{"compound": "gas-phase reaction Si(iBu)(NMe2)3 → SiH(NMe2)3 + Me2C=CH2", "method": "transition-state theory on ωB97M(2)//PBE0-D3(BJ)", "remark": "not checked against measurements", "lg(k∞/s⁻¹) at T = 200 °C": -22.3, "lg(k∞/s⁻¹) at T = 300 °C": -16.1, "lg(k∞/s⁻¹) at T = 400 °C": -11.7}
{"compound": "amorphous InGaZnO4", "system": "In atom (neighbours O at 2.10, 2.11, 2.13, 2.17 and 2.21 Å; nearest metal Zn at 3.16 Å; 5.15 Å from the defect) at an O vacancy holding one H (charge 0; as H on metal; the missing O was bonded to 1 In, 1 Ga and 1 Zn; nearest metals In at 1.9 Å, Zn at 2.0 Å, Ga at 2.3 Å, In at 2.8 Å and In at 3.5 Å)", "method": "HSE06 on r2SCAN geometries", "remark": "a learned potential made the glass; it may ionize in a larger cell; this form is never the stable one in HSE06", "s-projected atomic spin population (PAW sphere) [electrons]": 0.006, "np↑ − np↓ within the atomic PAW sphere [electrons]": 0.001, "local d spin magnetization in the PAW sphere [electrons]": 0.001}